Computed values

SrP$_{3}$ (#12) by r2SCAN+rVV10 => density 3.40 g cm⁻³, energy relative to the most stable decomposition products -43 meV per atom, cohesive energy E$_{c}$ 3.95 eV atom⁻¹
NaPb$_{2}$S$_{3}$ (#71), (103) surface plane by r2SCAN meta-GGA => γ$_{surf}$ 0.27 J m-2
double perovskite Ba$_{2}$MgMoO$_{6}$ by r2SCAN meta-GGA => heat of formation -2.90 eV atom⁻¹
LiSm2Ir2 (Immm) by GGA-PBEsol => PBEsol bandgap without the f bands for the valence state in the Hubbard-I approximation 0.0 eV
Ag$_{2}$HgSiSe$_{4}$ (#31), start: r²SCAN by derived from DFT (r2SCAN) => band gap of the r2SCAN starting point for G0W0 0.43 eV
Ti2SnO6 (P-31m) by the RPA on the bulk modulus (on r2SCAN's orbitals) => RPA bulk modulus 226 GPa
K$_{3}$AuGe$_{4}$ (#59), (110) surface plane by r2SCAN meta-GGA (remark: may be polar) => γ$_{surf}$ 0.33 J m-2
Ca$_{2}$RhIrO$_{6}$ (#12) by r2SCAN meta-GGA => magnetic polarization J 0.00 T, magnitude of the spin polarisation P at the Fermi energy 0.00 %, energy of the lowest non-ferromagnetic order relative to the ferromagnetic state -24 meV per magnetic atom
PtCu$_{2}$ (#164) by r2SCAN meta-GGA => total magnetic moment per atom 0.00 μB per atom
LaNiIn$_{4}$ (#63), (100) surface plane, spin polarisation off by r2SCAN meta-GGA => γ$_{surf}$ 0.89 J m-2
TiP$_{2}$S$_{6}$ (#43) by r2SCAN+rVV10 => density 2.24 g cm⁻³, energy relative to the most stable decomposition products -35 meV per atom, cohesive energy E$_{c}$ 4.07 eV atom⁻¹
Zr$_{3}$GeO$_{8}$ (#121) by an optimally tuned hybrid (PBE-based) => tuned short-range exact-exchange mixing parameter 24.3 %, spatial spread of the Wannier orbital on which the hybrid functional is tuned 1.18 Å²